1. 2H-silicon carbide: B3LYP theoretical smallest valence-to-conduction band gap at the same k-point 5.771 eV [expt.: SiC (cubic, F-43m): smallest direct gap = 6.0 eV (300 K)]
2. Mo8 W1 (I4/mmm, #139), ε_biax = +2.4% in the (100) plane: PET-MAD-S 1.6 (machine-learned potential) volume 16.3 Å^3/atom